DFT results

With LDA, we obtain for intermetallic Zr$_{3}$NbZn$_{2}$ in P4/mmm (remark: doubtful: it includes the strain energy of another functional's geometry) a formation energy of -0.15 eV/atom.

With LDA, we obtain for CdZn$_{2}$HgSeTe$_{3}$ in Cm (remark: doubtful: it includes the strain energy of another functional's geometry) a formation energy of -0.31 eV/atom.

Calculations on intermetallic CsKIn$_{2}$Pb$_{2}$ in P4mm with MACE-MPA-0 (machine-learned potential) yield a formation energy of -0.20 eV/atom.

With HSE06, we obtain for V$_{2}$NbSi$_{2}$ (vanadium niobium silicide) in P4/mbm a formation energy of -0.61 eV/atom.

Calculations on intermetallic FeGa$_{2}$ in Fddd with LDA yield a formation energy of -0.21 eV/atom.

With PBEsol, we obtain for intermetallic ZrZnAg in P4/nmm a formation energy of -0.13 eV/atom.

Calculations on intermetallic Sr$_{2}$Bi$_{3}$ in Immm with PET-OMat-S (machine-learned potential) yield a formation energy of -0.69 eV/atom.

Calculations on In2SbBi in P-4m2 with PBEsol yield a formation energy of 0.00 eV/atom.

Calculations on YScO3 in R3c with SOGGA (remark: doubtful: it includes the strain energy of another functional's geometry) yield a formation energy of -3.57 eV/atom.

With r2SCAN, we obtain for Mn4ZnSSeTe3 in Cm (remark: not the ground state) a formation energy of -0.68 eV/atom.

With LDA, we obtain for LiIrTe$_{2}$ (lithium iridium telluride) in P$\bar{3}$m1 a formation energy of -0.53 eV/atom.

Calculations on AgAsSe in Pnma with r2SCAN yield a formation energy of -0.09 eV/atom.

With PBEsol, we obtain for Sc2MoC2 in C2/c a formation energy of -0.54 eV/atom.

With RPA@r2SCAN, we obtain for V2MoN3 in R32 a formation energy of -0.92 eV/atom.

Calculations on In$_{2}$AlAs$_{2}$Bi in Imm2 with PBEsol yield a formation energy of -0.10 eV/atom.

With HSE06, we obtain for La2AuCuGe2 in P-6m2 a formation energy of -0.86 eV/atom.